DFT results

formula; symmetry; case; method; remark; result
BiSbTe3; -; sheet, +2% biaxial strain in its plane; LDA; -; "energy relative to the unstrained cell 5.718 meV/atom; mean in-plane stress, positive in tension 1.452 N/m"
theta-NTa; #187; +1% biaxial strain parallel to (0001), zero out-of-plane strain; CHGNet 0.3.0 (machine-learned potential); without LO-TO splitting; highest zone-center phonon frequency 575 cm⁻¹
AlNbO6Sr2; #123; -; LDA; doubtful: it includes the strain energy of another functional's geometry; formation energy -3.5 eV per atom
In2N4ScY; #25; +0.8% strain applied along the [100] axis; optB88-vdW; -; mean electron effective mass 0.18 electron masses
MoTi; #221; -; optB88-vdW; -; volume 16 Å³ per atom
Zr2N; P42/mnm; -; r2SCAN+rVV10; -; calculated band gap 0.0 eV
ordered Sn0.25Ge0.75; #115; (100)-plane biaxial strain: +1%; LDA; -; lowest optical phonon at the zone centre (negative if imaginary) 66.14 cm⁻¹
MoTaV; #156; -; optB88-vdW; -; "density of states within about 0.2 eV of the Fermi level 1.056 states/eV per atom; mean Fermi velocity 4.036 10⁵ m/s; shear modulus (Hill average) 63.52 GPa; Young's modulus (Hill average) 173.0 GPa; elastic constant C11 288.4 GPa; elastic constant C12 172.5 GPa"
ordered Mg0.5Cd0.5SnO2; #99; -; LDA; -; mean electron effective mass 0.48 electron masses
AlGaSe3; #74; -; PBE; doubtful: it includes the strain energy of another functional's geometry; formation energy -0.5 eV per atom
Ca3Mg2Ni13; R-3m; -; PBE; -; net magnetic moment 0.2 μB per atom
MoSSe3Te2W2; -; two-dimensional structure; PBE; doubtful; electron affinity 3.6 eV